{"formula": "YMnVSi₂(100) surface", "sg": "I4̄m2", "case": "3.8 Å thick", "xc": "PBEsol", "remark": "doubtful", "avg. NN distance rNN [Å]": 2.471, "height difference between the highest and lowest nuclei in the film [Å]": 2.889, "minimum distance between any two atoms [Å]": 2.365}
{"formula": "Sr₂MgAu", "case": "slab model of the (110) surface, around 8 Å in thickness, indices relative to the ordered structure's axes, outermost Au exchanged for Cu", "xc": "PBEsol", "avg. NN distance rNN [Å]": 3.220, "thickness excluding van der Waals radii [Å]": 5.419, "substituent–host nearest-neighbor distance in the film [Å]": 3.022}
{"formula": "Sb₆SeTe₈", "sg": "C2/m", "case": "two-dimensional structure, layer count 2", "xc": "HSE06+D3", "avg. NN distance rNN [Å]": 2.985, "thickness excluding van der Waals radii [Å]": 17.59, "average interlayer spacing [Å]": 10.29}
{"formula": "Co₂Ni₂Cu", "case": "slab model of the (101̄0) surface, around 8 Å in thickness, indices relative to the ordered structure's axes, outermost Ni exchanged for Pt", "xc": "PBEsol", "avg. NN distance rNN [Å]": 2.391, "thickness excluding van der Waals radii [Å]": 8.011, "substituent–host nearest-neighbor distance in the film [Å]": 2.494}
{"formula": "RuPt₅(110) surface", "sg": "P4/mmm", "case": "7.7 Å thick", "xc": "r²SCAN", "avg. NN distance rNN [Å]": 2.651, "height difference between the highest and lowest nuclei in the film [Å]": 5.749, "minimum distance between any two atoms [Å]": 2.542}
{"formula": "Ti₂ZnSn(100) surface", "sg": "I4/mmm", "case": "8.0 Å thick", "xc": "r²SCAN", "avg. NN distance rNN [Å]": 2.805, "height difference between the highest and lowest nuclei in the film [Å]": 6.451, "minimum distance between any two atoms [Å]": 2.777}
{"formula": "Cd₂HgZn₂S₅(010) surface", "sg": "Cm", "case": "6.0 Å thick", "xc": "HSE06", "avg. NN distance rNN [Å]": 2.375, "height difference between the highest and lowest nuclei in the film [Å]": 4.419, "minimum distance between any two atoms [Å]": 2.265}
{"formula": "Zr₂VFe₃(101̄0) surface", "sg": "P6₃/mmc", "case": "8.7 Å thick", "xc": "r²SCAN", "remark": "doubtful", "avg. NN distance rNN [Å]": 2.603, "height difference between the highest and lowest nuclei in the film [Å]": 7.343, "minimum distance between any two atoms [Å]": 2.425}